Within optB88-vdW, Ga substituting for Zn (next to 8 Mg and 4 Zn) in Mg5Zn3 [C2/m, No. 12] (1/12 substitution) (remark: doubtful: it includes the strain energy of another functional's geometry) is found to have a substitutional energy of 0.02 eV.
Within DFT-r2SCAN, Ti substituting for W in beta-WB (1/14 substitution) is found to have a substitutional energy of -2.17 eV.
Hf substituting for Sc in Sc2MoAl3 [R-3m, No. 166] (1/16 substitution) was studied in DFT-HSE06 (remark: doubtful: it includes the strain energy of another functional's geometry), where its substitutional energy equals 0.06 eV.
Zr substituting for La (site 1 of 2) in La6PtSe5 [C2/m, No. 12] (1/18 substitution) was studied in PET-OMAD-S (machine-learned potential), where its substitutional energy equals 1.47 eV.
Sr substituting for In (site 1 of 3) in Pt3In2 [P63/mmc, No. 194] (1/16 substitution) was studied in DFT-HSE06 (remark: doubtful), where its substitutional energy equals 0.46 eV.
Within r²SCAN+SOC, Ga substituting for Pb in CaPb4S5 [I4/m, No. 87] (1/12 substitution) (remark: doubtful: it includes the strain energy of another functional's geometry) is found to have a substitutional energy of 0.88 eV.
Hf substituting for Ti in TiRhCu4 [F-43m] (1 in 4) was studied in PET-OMAD-S (machine-learned potential), where its substitutional energy equals -0.63 eV.
S substituting for As (site 2 of 3) in CuSn2As3 [Cc] (1 in 18) was studied in r²SCAN+D3(BJ)+SOC (remark: doubtful: it includes the strain energy of another functional's geometry), where its substitutional energy equals 0.15 eV.
Y substituting for Sc in ScCu5Sn2 [P4/mmm] (1 in 4) was studied in DFT-r2SCAN, where its substitutional energy equals 0.17 eV.
Within PET-OMat-S (machine-learned potential), Pb substituting for Al (site 3 of 3) in HfNi4Al3 [P4/mmm, No. 123] (1/12 substitution) is found to have a substitutional energy of 2.43 eV.
Ge substituting for Sb (site 2 of 2) in Ga6P3AsSb2 [P3m1, No. 156] (1/6 substitution) was studied in PET-OMat-S (machine-learned potential), where its substitutional energy equals 0.12 eV.
Within r²SCAN+SOC, Hf substituting for Zr (site 2 of 3) in Zr2S3 [R-3, No. 148] (1/16 substitution) is found to have a substitutional energy of 0.23 eV.
Within DFT-PBEsol, Sn substituting for As in Sc2PAs [P4/mmm] (1 in 8) is found to have a substitutional energy of 2.53 eV.
Cd substituting for Al in MgZrRhAl [F-43m, No. 216] (1/8 substitution) was studied in DFT-PBEsol, where its substitutional energy equals 1.14 eV.
Within PET-OMat-S (machine-learned potential), P substituting for As in Hf2Ni9As [P4/mmm, No. 123] (1/4 substitution) is found to have a substitutional energy of -0.30 eV.
Within DFT-PBEsol, W substituting for Cr in CrN [I4/m, No. 87] (1/12 substitution) is found to have a substitutional energy of 0.72 eV.